Within r2SCAN, TiAl2 (P4/nmm) is found to have a ΔE_f of -0.45 eV atom⁻¹.

orthorhombic Cd(OH)2·H2O (Cmc21) was studied in r2SCAN+D3, where its ΔE_f equals -1.11 eV atom⁻¹.

monoclinic MnLiNaO3 (C2/m) was studied in r2SCAN+U, where its ΔE_f equals -2.07 eV atom⁻¹.

monoclinic zinc aluminum telluride (C2/m) was studied in r2SCAN+rVV10, where its ΔE_f equals -0.48 eV atom⁻¹.

Within r2SCAN+U, monoclinic Ni7O8 (P21/m) is found to have a ΔE_f of -1.10 eV atom⁻¹.

AgSrTeF (P4/nmm) was studied in r2SCAN, where its ΔE_f equals -2.15 eV atom⁻¹.

Within PBE, orthorhombic strontium carbonate (Pmmn) is found to have a ΔE_f of -2.23 eV atom⁻¹. When SrCO3 (strontianite, Pnma) is measured, the formation enthalpy is -1218 kJ/mol (298 K).

WRuB4 (P-6m2) was studied in r2SCAN, where its ΔE_f equals -0.31 eV atom⁻¹.

monoclinic Co2La4O9 (P2) was studied in r2SCAN+U, where its ΔE_f equals -2.88 eV atom⁻¹.

Sr4Bi2O (I4mm) was studied in r2SCAN+rVV10, where its ΔE_f equals -1.74 eV atom⁻¹.

aluminum nitride was studied in r2SCAN, where its ΔE_f equals -1.63 eV atom⁻¹. In experiments on it, the formation enthalpy is -318 kJ/mol (298.15 K).

triclinic PdNa2Cl5 (P-1) (no spin) was studied in r2SCAN, where its ΔE_f equals -1.34 eV atom⁻¹.

Within r2SCAN+rVV10, BaHgSe2 (Cmc21) is found to have a ΔE_f of -1.35 eV atom⁻¹.

tetragonal PtNiRb2F6 (I4/mmm) was studied in r2SCAN+U, where its ΔE_f equals -2.26 eV atom⁻¹.

Within r2SCAN+rVV10, orthorhombic Pt2BiTeBr2 (Pmmm) is found to have a ΔE_f of -0.41 eV atom⁻¹.

Within r2SCAN, monoclinic K3Rb5O4 (Pm) is found to have a ΔE_f of -1.09 eV atom⁻¹.